Simulation summary

Crystal  System  Theory  Remark  Quadrupole coupling C_Q of ¹⁷O [MHz]  Field-gradient asymmetry η
underdense amorphous InGaZnO4 of density 5.53 g/cm³  O atom (neighbours Ga at 1.83 Å (which has 4 O), Zn at 2.05 Å (5 O), Zn at 2.20 Å (5 O), In at 2.27 Å (6 O); 3.55 Å from the defect) at an O vacancy (charge +2; the missing O was bonded to 1 In, 2 Ga and 1 Zn; nearest metals In at 2.4 Å, Ga at 2.5 Å, Zn at 2.5 Å, Ga at 2.7 Å and Ga at 3.3 Å)  DFT (r2SCAN)  such values missed their lab check; a learned potential made the glass  -3.60  0.33